When Cr3Si-type Nb₃Os is calculated with r²SCAN, the magnetic moment per atom is 0.00 μ_B/atom.

We ran r²SCAN+rVV10 on Ag₂MgSiS₄ (space group Pc, No. 7) and found that its magnetic moment per atom is 0.00 μ_B/atom.

When PbCu₃Mg₃Cd₂V₆O₂₄ (space group P1, No. 1) is calculated with r²SCAN+U (remark: the magnetic order is undecided), the magnetic moment per atom is 0.03 μ_B/atom.

We ran r²SCAN on thallic sulfide (space group Cmc2₁, No. 36) and found that its magnetic moment per atom is 0.00 μ_B/atom.

We ran r²SCAN on Ti₅VCo₄ (space group P4/mmm, No. 123) and found that its magnetic moment per atom is 0.13 μ_B/atom.

We ran r²SCAN on Lu₂BeC₂ (space group I4/mmm, No. 139) and found that its magnetic moment per atom is 0.00 μ_B/atom.

We ran r²SCAN on Rh₃Zn₄ (space group I4/mmm, No. 139) and found that its magnetic moment per atom is 0.00 μ_B/atom.

When Sr3Al2O6 (space group P21) is calculated with HSE, the magnetic moment per atom is 0.00 μ_B/atom.